DFT results

According to r2SCAN, LiSn in P2/m has a magnetization M of 0.00 μB per atom.
According to r2SCAN+D4, trigonal Ge3Si2H2I2 in P-3m1 has a magnetization M of 0.00 μB per atom.
According to r2SCAN, tetragonal AuPt in P4/nmm has a magnetization M of 0.00 μB per atom.
According to r2SCAN+rVV10, hexagonal NiBaP in P6_3/mmc has a magnetization M of 0.00 μB per atom.
At the r2SCAN level, hexagonal PdLaP in P6_3/mmc shows a magnetization M of 0.00 μB per atom.
At the r2SCAN level, rhombohedral ZrYCN in R3m shows a magnetization M of 0.00 μB per atom.
At the r2SCAN level, hexagonal TcZrSi in P-62m shows a magnetization M of 0.00 μB per atom.
According to r2SCAN+rVV10, MgMoO4 in P2/c has a magnetization M of 0.00 μB per atom.
At the r2SCAN level, cubic Rh2PaLi in Fm-3m shows a magnetization M of 0.00 μB per atom.
At the r2SCAN level, cubic Bi4Ba3NaO12 in Im-3m shows a magnetization M of 0.00 μB per atom.
According to HSE06+D3, trigonal GaTlNH in P3m1 has a magnetization M of 0.00 μB per atom.
According to r2SCAN, HfZr2Co in Cmcm has a magnetization M of 0.00 μB per atom.
According to r2SCAN, rhombohedral ZnCd2O3 in R3m has a magnetization M of 0.00 μB per atom.
According to PBEsol, hexagonal Pb2InRh3 in P-6m2 has a magnetization M of 0.00 μB per atom.
At the r2SCAN+rVV10 level, rhombohedral NaCs2SbCl6 in R3m shows a magnetization M of 0.00 μB per atom.
At the r2SCAN+rVV10 level, pyrite-type MgSe2 shows a magnetization M of 0.00 μB per atom.